Task: estimate the r²SCAN result for the (101̄1) F6 Ga1 Rh1 surface in R3̄ (top layer a half-occupied layer of Ga, then F).
Answer: filled surface states above valence top 0.40 eV, empty surface states below conduction bottom 0.48 eV and tensile surface stress averaged over directions 0.1 N/m

Q: What does HSE06 give for Ho on Ti's site in TiAs2O7 in C2/c (remark: further charges may be stable; 4f levels left out)?
A: The transition level above valence band (0/-1) is 0.72 eV and the transition level below conduction band (0/-1) is 3.86 eV.

Q: What does HSE06 give for a random alloy of Y0.75Sc0.25VO4 in I41/a?
A: The gaps to the conduction edge at other points (near k = (0.01, 0.27, 1)) is 4.51 eV.

Task: estimate the r²SCAN with HSE06 band edges result for a Ca vacancy in Ca2 O4 Pd1 in Pbam (in equilibrium with the phases into which the crystal would decompose).
Answer: formation energy with Fermi level at valence band top (charge +2) 4.48 eV, formation energy with Fermi level at valence band top (charge 0) 3.93 eV, formation energy with Fermi level at valence band top (charge -1) 4.16 eV and formation energy with Fermi level at valence band top (charge -2) 5.13 eV

Q: What does r²SCAN+rVV10 give for C₁₈H₁₆CoN₆O₂S₂ in P1̄?
A: The layer net moment is 3 μB per formula unit, the layer thickness between outermost nuclei is 7.17 Å, the layer spacing in the crystal is 6.52 Å and the shortest contact between layers is 2.05 Å.

Q: What does r²SCAN with HSE06 band edges give for a Zr substitutional on Sc in Er3 K4 O8 Sc1 in R3̄m (remark: further charges may be stable; 4f levels left out)?
A: The transition level above valence band (+1/0) is 4.63 eV and the transition level below conduction band (+1/0) is 0.86 eV.

Q: What does r²SCAN+U+rVV10 give for the (110) Br5 Co1 Cs3 surface in I4/mcm (top layer a half-occupied layer of Cs₂Br₂, then Cs)?
A: The filled surface states above valence top is 0.32 eV and the tensile surface stress averaged over directions is 0.0 N/m.

Task: estimate the r²SCAN result for a Zn self-interstitial paired with a Mg substitutional on Zn in B4 zinc monoxide (remark: Mg_Zn–Zn_i(+2) has rearranged away from the named sites).
Answer: binding energy (positive if they attract) (Mg_Zn(0) + Zn_i(+2) → Mg_Zn–Zn_i(+2)) 0.10 eV